Q: What does learned potential, on a structure that it relaxed and DFT didn't give for the (111) surface plane of FeNi7 intermetallic [Fm-3m, cubic]?
A: The adsorption energy of S by a learned potential, on a structure that it relaxed and DFT didn't is -1.98 eV.